Computed values

With DFT (PBEsol), we obtain for Ta2Nb9 in C2/m, monoclinic (+1.5% uniaxial deformation along [001]) a DOS within ~0.4 eV of E_F of 1.390 states/eV per atom, an energy difference ΔE with respect to the unstrained lattice of 1.020 meV atom⁻¹ and an applied uniaxial stress (σ > 0 for tension) of 1.522 GPa.
Calculations on ZrNbMo2N4 in P-3m1, trigonal with v2-sregTM (remark: doubtful: the average over energy may be far from the value at the Fermi level itself, and can even change the other way) yield a DOS within ~0.4 eV of E_F of 0.502 states/eV per atom.
Calculations on Li2Ti3NbO8 in P4_332, cubic with DFT (PBEsol) yield a DOS within ~0.4 eV of E_F of 0.414 states/eV per atom, a Voigt–Reuss–Hill shear modulus of 60.32 GPa, an aggregate Young's modulus Y (VRH) of 157.3 GPa, an elastic stiffness constant C11 of 194.7 GPa, an elastic stiffness constant C12 of 103.5 GPa and an elastic stiffness constant C44 of 72.74 GPa.
Calculations on Cu2MnSbS4 in Fmm2, orthorhombic (120-degree spiral spin configuration) with WC yield a DOS within ~0.4 eV of E_F of 0.425 states/eV per atom and a highest spin magnetic moment among all atomic sites of 3.394 μB.
Calculations on Rh2Pt2Ni3Al7 in P4/mmm, tetragonal with r2SCAN meta-GGA yield a DOS within ~0.4 eV of E_F of 0.354 states/eV per atom, a Voigt–Reuss–Hill shear modulus of 69.58 GPa, an aggregate Young's modulus Y (VRH) of 186.6 GPa, an elastic stiffness constant C11 of 255.9 GPa, an elastic stiffness constant C12 of 148.4 GPa and an elastic stiffness constant C13 of 180.2 GPa.
Calculations on MnCo4Te6 in R-3, rhombohedral (-3% (0001) biaxial strain, out-of-plane dimension fixed) with DFT (PBEsol) (remark: not the ground state) yield a DOS within ~0.4 eV of E_F of 0.793 states/eV per atom, a spin polarization near the Fermi level of -12.78 %, a highest spin magnetic moment among all atomic sites of 2.443 μB, an energy difference ΔE with respect to the unstrained lattice of 26.98 meV atom⁻¹ and an avg. in-plane stress (+ = tension) of -8.168 GPa.
Calculations on Ru5Al3 in Cmmm, orthorhombic with mBEEF yield a DOS within ~0.4 eV of E_F of 0.591 states/eV per atom and a highest spin magnetic moment among all atomic sites of 1.429 μB.
With rMS-RPBEl, we obtain for Mg2Sc3MnS8 in R-3m, rhombohedral a DOS within ~0.4 eV of E_F of 0.143 states/eV per atom, a spin polarization near the Fermi level of 99.89 % and a highest spin magnetic moment among all atomic sites of 3.790 μB.
With r2SCAN meta-GGA, we obtain for Fe6Pt3PdNi2 in P4/mmm, tetragonal a DOS within ~0.4 eV of E_F of 0.669 states/eV per atom, a spin polarization near the Fermi level of -58.56 % and a highest spin magnetic moment among all atomic sites of 3.236 μB.
With rVV10, we obtain for Mo2Ta2S3Te5 in P3m1, trigonal (at the lattice parameters of Mo2V2S3Te5) a DOS within ~0.4 eV of E_F of 0.484 states/eV per atom, a spin polarization near the Fermi level of -3.88 % and a highest spin magnetic moment among all atomic sites of 0.246 μB.
With r2SCAN meta-GGA, we obtain for In7NAs3Bi3 in R3m a DOS within ~0.4 eV of E_F of 0.153 states/eV per atom.
Calculations on Fe4Pt6CoNi in P4/mmm, tetragonal (4 GPa) with DFT (PBEsol) yield a DOS within ~0.4 eV of E_F of 1.025 states/eV per atom, a spin polarization near the Fermi level of -29.11 % and a highest spin magnetic moment among all atomic sites of 2.856 μB.
With SOGGA, we obtain for Ba3SrFe2Se9 in P3m1, trigonal (6 GPa) (remark: not the ground state) a DOS within ~0.4 eV of E_F of 0.810 states/eV per atom, a spin polarization near the Fermi level of -6.51 % and a highest spin magnetic moment among all atomic sites of 2.431 μB.
With SCAN+rVV10, we obtain for Hf3TiC2Se2 in P-3m1 (on the lattice of Hf3TiC2S2) a DOS within ~0.4 eV of E_F of 0.196 states/eV per atom.
With r2SCAN meta-GGA, we obtain for Au12Zn3Cu in Im-3m, cubic (+1.2% (001) biaxial strain) (remark: doubtful: the k-mesh, or the interpolation on it, may be too coarse) a DOS within ~0.4 eV of E_F of 0.309 states/eV per atom.
With DFT (PBEsol), we obtain for Mg2NiSe4 in Imma (remark: doubtful: it relaxed to a cell whose proportions differ from the given one's by over 8%) a DOS within ~0.4 eV of E_F of 0.493 states/eV per atom.